Q: What does PET-OMat-S (machine-learned potential) give for Li2AgAsS4 in I-42m (+1.5% biaxial strain in the (100) plane)?
A: The volume is 21.6 Å³ per atom.

Q: What does vdW-DF-cx give for HfKO<sub>3</sub> in C2/m, No. 12?
A: The volume is 14.1 Å³ per atom.